Computed values

r2SCAN with hybrid band edges run on a-Nb₀.₇Hf₀.₃O₂.₀₁N₀.₂₂/GaN (remark: a learned potential made the glass; this method failed a lab check: barrier for electrons) finished: electron barrier = 0.819 eV
r²SCAN run on In in place of Si at the interface of CoSi(001) on Si(001), 1.35×10¹⁴ per cm² (remark: an idealized interface; this method failed its lab check) finished: electron barrier = 0.69 eV, hole barrier = 0.08 eV
r2SCAN with HSE06 band edges run on CaSn3 on diamond(110) (remark: this method failed its lab check) finished: electron barrier = 4.01 eV, hole barrier = 1.29 eV
r2SCAN+rVV10 run on Nb (110) on Ta₂Si (112) (CuAl2 structure) finished: work of separation = 4.23 J/m², work of adhesion (at most twice the metal's surface energy) = 4.23 J/m², contact angle = 45 degrees, spacing = 1.92 Å
dielectric-dependent PBE0 run on amorphous Hf1O1.22N0.52 on Si3Ge (remark: a learned potential made the glass; this method failed its lab check) finished: calculated insulator gap = 4.308 eV
a dielectric-dependent hybrid + spin-orbit coupling run on KNb₀.₅Ta₀.₅O₃/SrSnO₃ heterojunction, coherently strained to (001)-oriented SrSnO₃ (remark: this method failed a lab check: barrier for electrons) finished: electron barrier from the first layer into the second = 0.458 eV
r²SCAN run on NbIr on Ga2AsP(110) finished: interface energy = 0.75 J/m²
r2SCAN+rVV10 run on Ni (111) on La₂SiO₅ (−101) (X1 oxyorthosilicate structure) (remark: this method failed a lab check: a work of adhesion's change between two substrates) finished: work of separation = 1.18 J/m², work of adhesion (at most twice the metal's surface energy) = 1.18 J/m², contact angle = 122 degrees